Task: estimate the mBJ result for orthorhombic ZrAl₄SiO₁₀ in Amm2, No. 38 (remark: doubtful).
Answer: hole mass (harmonic mean over directions) 1.512 m_e

Task: estimate the WC result for a (100) slab of tetragonal vanadium digermanide (VGe₂) in I4/mmm, No. 139 (4.9 Å thick layer) (remark: doubtful: it includes the strain energy of another functional's geometry).
Answer: surface energy 1.78 J/m2